LC-ωPBE-D3(BJ)/SMD//B3LYP-D4 run on Si–C bond cleavage by aqueous OH⁻ in the low-k organosilicate cluster model Si(OH)₃-CH₃, A-type (associative) path, +1 explicit H2O, 1 M etchant (remark: this method missed its lab check; B3LYP-D4 and ωB97M-V disagree, so the saddle may be misplaced; with so few waters the barrier may be far off) finished: ΔG‡ at 25 °C (maximum rise in G from the reactants or any prior minimum) = 120.5 kJ mol⁻¹, log₁₀(k_TST/s⁻¹) per bond (25 °C, [etchant] = 1 M) = -8.3
LAK on r2SCAN geometries run on amorphous In-Ga-Zn oxide (In:Ga:Zn = 3:2:1), In atom (with a share of the trapped electrons; neighbours O at 2.14, 2.19, 2.20 and 2.29 Å; nearest metal Ga at 2.58 Å; 1.57 Å from the defect) at an O vacancy (charge 0; the missing O was bonded to 1 In, 2 Ga and 1 Zn; nearest metals In at 1.6 Å, Ga at 1.6 Å, Ga at 2.7 Å, Zn at 3.1 Å and Ga at 3.2 Å) (remark: such values missed their lab check, which had only other elements; a learned potential made the glass; the structure isn't a minimum in HSE06) finished: ¹¹⁵In NMR quadrupolar coupling parameter C_Q = -164 MHz, η (EFG) = 0.57
HSE06-D3(BJ) on r2SCAN+rVV10 geometries run on monolayer boron phosphide on a polar monolayer of CuInP2Se6, 2×2 on 1×1 cells, the polar layer strained to fit, the polar layer's dipole towards boron phosphide, which lies on its side with the Cu (remark: not checked against measurements) finished: ΔV (vacuum above minus vacuum below) = 0.474 V
r2SCAN+rVV10 run on bare m-HfO₂(-111) surface, C atom (in C2H6N; bonded to 3 H and N; one of 2 alike) of the adsorbed product of the step Zr(NMe2)4 → Zr(NMe2)3* + NMe2*, surface coverage 0.76 nm⁻² (remark: the product may have lower forms) finished: d_min(C–H) = 1.09 Å, longest C–H bond length = 1.10 Å, C–N bond length = 1.45 Å, height h above the top non-H atom of the adsorbate-free slab = 2.1 Å
ωB97X-D3(BJ) run on gas-phase oxidative-addition pathway from RhCl(PF₃) + SiHCl₃ to RhH(SiCl₃)Cl(PF₃) finished: Rh partial charge in the first reactant (Hirshfeld scheme) = 0.35 e, bond distance d(Si–H) (reactant 2, reacting bond) = 1.47 Å, Mayer bond order of the second reactant's reacting silicon–hydrogen bond = 0.94, Hirshfeld charge of the silicon atom in the second reactant = 0.35 e
optB86b-vdW on r2SCAN geometries run on IrO2 (P42/mnm), Mg migration by the vacancy mechanism, on Ir's site, paired with a vacancy of Ir (remark: not checked against measurements; a structure wasn't relaxed in its final electronic state; activation energies built on it missed their lab check) finished: migration energy along [1-10] = 4.83 eV, upper bound on the barrier to 3D long-range migration, Em = 4.96 eV, highest saddle-point energy for solute jumps, relative to the most stable solute–vacancy pair = 3.05 eV
hybrid DFT (HSE06) run on AlN, Hf-O pair (Hf(Al)–O(N)), charge +1, spin 1/2, about C1 symmetry, nucleus: Al with 4 N at 1.88 to 1.90 Å, 5.28 Å from the atom with the most spin finished: ²⁷Al nuclear quadrupole coupling constant (NQCC) = -1.78 MHz, quadrupole asymmetry parameter = 0.84, site spin magnetisation (Voronoi-cell integration) = 0.010 electrons, l = 0 projected spin population in the atom's PAW sphere = 0.003 electrons, atomic p spin population ρp (PAW sphere) = 0.003 electrons, d contribution to the site's PAW-sphere spin magnetisation = 0.001 electrons
PBE0-D3(BJ)/SMD//B3LYP-D4 run on HF₂⁻-driven scission of the Ge–O bond of Ge(GeH₃)₃–OGeH₃, a cluster model of native germanium oxide, in aqueous solution, associative attack at 1 molar etchant, with 3 more water molecules included explicitly (remark: this method missed its lab check) finished: ΔG‡ at 25 °C (maximum rise in G from the reactants or any prior minimum) = 72.3 kJ mol⁻¹, log₁₀(k_TST/s⁻¹) per bond (25 °C, [etchant] = 1 M) = 0.1
r2SCAN on HSE06 geometries run on MgO, Ti-vacancy pair (Ti(Mg)–Va(O)), charge -1, spin 3/2, about C4v symmetry, nucleus: O with 5 Mg at 2.07 to 2.09 Å and 1 Ti at 2.36 Å, 2.36 Å from the atom with the most spin finished: ¹⁷O quadrupole coupling constant = -0.14 MHz, site spin magnetisation (Voronoi-cell integration) = 0.022 electrons
RPBE run on lone Ga ad-atom on Au(111) (remark: the same calculation in r2SCAN+rVV10 missed its lab check on barriers) finished: hopping diffusion barrier E_hop along the lowest-barrier direction = 0.053 eV, activation barrier for atomic exchange between the adatom and the surface layer = 0.231 eV
CCSD(T)//ωB97X-D3(BJ) run on the gas-phase dissociation SiMe3(NEtMe) → SiMe3 + NEtMe (remark: not checked against measurements) finished: 0 K bond dissociation energy = 4.10 eV
DFT (r2SCAN) run on a-InGaZnO (In:Ga:Zn = 1:3:2), O atom (bonded to 2 In and 2 Zn; 3.47 Å from the defect) at an O vacancy (charge 0; the missing O was bonded to 1 In, 1 Ga and 2 Zn; nearest metals In at 1.5 Å, Zn at 1.8 Å, Ga at 2.0 Å, Zn at 2.5 Å and Ga at 3.6 Å) (remark: not checked against measurements; a learned potential made the glass; with the core hole its sign may differ) finished: initial-state contribution to the O 1s binding energy shift from the average over O atoms in the defect-free film = 0.11 eV, initial-state O 1s core-level binding energy shift relative to the same atom in the defect-free structure = -0.03 eV
RPBE on r2SCAN geometries run on Ga atom dissolved interstitially in amorphous W₆₄B₂₀N₁₆, atom relaxed after insertion at the largest voids, unweighted mean over sites (remark: the same calculation in r2SCAN missed its lab check; a learned potential made the glass; the glass settled further at some sites; other atoms move most in some hops; single hops understate the barrier to diffusion) finished: lowest barrier for a single hop = 2.23 eV, saddle-point energy of the lowest-barrier hop relative to bulk Ga = 2.95 eV
rev-vdW-DF2 run on (0001) surface of β-Si₃N₄ bearing 6.0 NH₂ and 6.0 NH per square nanometer, band of the N-H stretch of hydrogen-bonded NH2 bonded to Si (the higher in wavenumber of 2 such; one mode per cell) at the reacting site before the step N-Hf(NH2)(NMe2)2* + NH3 → N-Hf(NH2)2(NMe2)* + HNMe2 (earlier: Hf(NMe2)4 binds at N-H and loses NMe2 as HNMe2, then NH3 replaces the grafted group's NMe2 with NH2, releasing HNMe2), cell covering 1.5 square nanometres (remark: such values missed their lab check in r2SCAN+rVV10) finished: harmonic vibrational frequency = 3450 cm-1
rev-vdW-DF2 run on NHNH(ads) → NHN(ads) + H(ads) on the Ir(100) surface (remark: this method missed its lab check) finished: reaction barrier measured from the adsorbed reactant = 1.15 eV, transition-state energy referenced to the vapor-phase reactant = -2.11 eV
PBE0-D3(BJ)/SMD//B3LYP-D4 run on wet-etch cleavage of the Si–O linkage of the Si cluster SiH₂(SiH₃)–OH by water in aqueous medium, associative mechanism, in pure water, 3 extra water molecules treated explicitly (remark: this method missed its lab check; in ωB97M-V/SMD it lies below a neighboring minimum, so is no barrier from that side) finished: relative Gibbs free energy of TS1 (Si-O bond forming and 2 H transfers, 25 °C, separated reactants set to zero) = 81.7 kJ mol⁻¹, ΔG(TS2, Si–O cleavage + 2 H transfers) vs. separated reactants at 25 °C = 83.3 kJ mol⁻¹